1. copper aluminum selenide CuAl2Se4 (I-42m): DFT (LDA) (remark: doubtful: it includes the strain energy of another functional's geometry) formation energy -0.59 eV/atom
2. rock-salt lead(II) telluride: DFT-PBEsol lattice constant a 6.442 Å, density 8.318 g/cm³, mean distance to the nearest neighbour 3.221 Å, mean distance from Pb to its 6 nearest neighbours 3.221 Å; vs measured: a = 6.45 Å (286 K), density 8.25 g/cm³ (NaCl structure)